{"formula": "ordered MnGaAl0.25In0.75", "sg": "Imm2", "xc": "GGA-PBEsol", "remark": "not the ground state", "excess enthalpy over a mechanical mixture of Amm2 MnGaAl and Amm2 MnGaIn [meV per atom]": 14.61, "isotropic Poisson ratio (VRH)": 0.222, "longitudinal wave velocity of the polycrystalline aggregate [km s⁻¹]": 4.917, "transverse elastic wave velocity in the polycrystal [km s⁻¹]": 2.940, "Debye temperature from elastic constants [K]": 375.4}